KRbH2F4 [I422] by HSE06 => calculated smallest valence-to-conduction band gap at the same k-point 8.992 eV
GaAl3PAs3 [Pm] by HSE06 => calculated smallest valence-to-conduction band gap at the same k-point 2.116 eV